Computed values

formula & symmetry & system & functional & remark & result & experimental value \\
\hline
(1 0 1) ScVAu$_{4}$ surface & P4/mmm, tetragonal & slab thickness = 12.8 Å & HSE & doubtful: it includes the strain energy of another functional's geometry & surface energy 1.59 J/m² & - \\
(0 0 1) Sc$_{6}$Ru$_{5}$Ag surface & Immm, orthorhombic & slab thickness = 6.7 Å & r²SCAN & - & work function 4.22 eV & - \\
Li$_{4}$CuNCl$_{2}$ & Immm, orthorhombic & - & EV93 & - & calculated smallest direct gap 1.548 eV & - \\
Re$_{3}$PtFe$_{4}$ & Fmm2, orthorhombic & - & r²SCAN & doubtful: it includes the strain energy of another functional's geometry & energy of mixing from ReFe and PtFe in the Pmma structure 151.8 meV/atom & - \\
Ba$_{5}$NbN$_{4}$F$_{2}$ & Amm2, orthorhombic & O$_{\mathrm{N}}$ defect (4-fold site), 1 in every 16 substituted & HISS & - & density of states within about 0.4 eV of the Fermi level 0.161 states/eV per atom & - \\
Fe$_{2}$PdAl$_{2}$B$_{2}$ & Cmmm, orthorhombic & - & HSE & doubtful: it includes the strain energy of another functional's geometry & formation energy -0.40 eV per atom & - \\
(0 0 1) SrPdSi surface & P2$_{1}$3, cubic & slab thickness = 13.0 Å & vdW-DF & - & density of states within about 0.2 eV of the Fermi level 0.491 states/eV per atom & - \\
BaW$_{4}$O$_{12}$ & Im$\bar{3}$m, cubic & Ti$_{\mathrm{W}}$ defect, 1 in every 8 substituted & r²SCAN & doubtful & substitution energy -2.05 eV & - \\
InGa$_{2}$Al$_{3}$Sb$_{4}$P$_{2}$ & P1, triclinic & - & HSE12s & doubtful: it includes the strain energy of another functional's geometry & energy of mixing from InGa2Al3Sb6 and InGa2Al3P6 in the R3 structure 45.94 meV/atom & - \\
Y$_{2}$Pd$_{4}$InGe$_{3}$ & C222, orthorhombic & Ta$_{\mathrm{Y}}$ defect, 1 in every 6 substituted & GGA-PBEsol & - & density of states within about 0.4 eV of the Fermi level 0.536 states/eV per atom & - \\
CaRu$_{2}$As$_{2}$ & I4/mmm, tetragonal & - & r²SCAN & - & density of states within about 0.2 eV of the Fermi level 0.276 states/eV per atom & - \\
P$_{2}$WO$_{8}$ & - & nanosheet & GGA-PBEsol & - & ionization energy 9.62 eV & - \\
Mg$_{2}$SiO$_{4}$ & Cmc2$_{1}$, orthorhombic & Ru$_{\mathrm{Mg}}$ defect (4-fold site), 1 in every 12 substituted & DD-r2SCANH & - & calculated widest gap near the Fermi level 5.408 eV; calculated gap between filled and empty levels 5.408 eV & undoped Mg2SiO4 (forsterite, Pnma): band gap 8.8 eV \\
(1 1 0) LaSb surface & P4/mmm, tetragonal & slab thickness = 11.7 Å & HSE & doubtful & density of states within about 0.2 eV of the Fermi level 0.329 states/eV per atom & - \\
GaAlSe$_{3}$ & - & neutral V$_{\mathrm{Al}}$ defect in a sheet, supercell size: 60 atoms & r²SCAN & - & height between the outermost atoms 7.482 Å; mean outward shift of the defect site's first shell of neighbours 0.016 Å; largest shift of a host atom 0.415 Å & - \\
Ti9VSi6 & P312 & neutral V interstitial, 32-atom cell, from the pure elements & HSE & doubtful: it includes the strain energy of another functional's geometry & formation energy 2.95 eV & - \\
Mg$_{5}$Pt$_{6}$Ni & Immm, orthorhombic & neutral Ni$_{\mathrm{Mg}}$ defect (site 1 of 3), supercell size: 36 atoms & r²SCAN & doubtful: the cells may be in different spin or electronic states, so their differences needn't come from the stated change & density of states within about 0.4 eV of the Fermi level 0.440 states/eV per atom & - \\
ordered Mg$_{0.5}$Zn$_{1.5}$Y & P$\bar{3}$m1, trigonal & Sr$_{\mathrm{Y}}$ defect (site 3 of 3), 1 in every 12 substituted & SevenNet-0 (machine-learned potential) & - & substitution energy 0.68 eV & - \\
CoCl$_{3}$ & P$\bar{3}$1m, trigonal & nanosheet, 1L & r²SCAN & - & ionization energy 7.19 eV & - \\
ordered GaTe$_{0.5}$Se$_{0.5}$ & C2/m, monoclinic & nanosheet, 2 monolayers & HSE12 & - & ionization energy 5.77 eV & - \\
(0 1 0) Mg$_{5}$VRh$_{6}$ surface & Cmmm, orthorhombic & slab thickness = 19.4 Å & rev-vdW-DF2 & - & density of states within about 0.2 eV of the Fermi level 0.463 states/eV per atom & - \\
CoC$_{4}$N$_{2}$H$_{4}$Cl$_{2}$ & - & neutral N$_{\mathrm{C}}$ defect in a sheet, supercell size: 26 atoms & r2SCAN+rVV10 & doubtful & ionization energy 4.96 eV & - \\
(1 0 0) Zn$_{2}$InAl$_{2}$ surface & I4/mmm, tetragonal & slab thickness = 9.9 Å & r2SCAN+SOC & - & surface energy 0.94 J/m² & - \\
MgCdZn2O4 & Cmmm & - & HSE & - & calculated widest gap near the Fermi level 2.602 eV; calculated gap between filled and empty levels 2.602 eV & - \\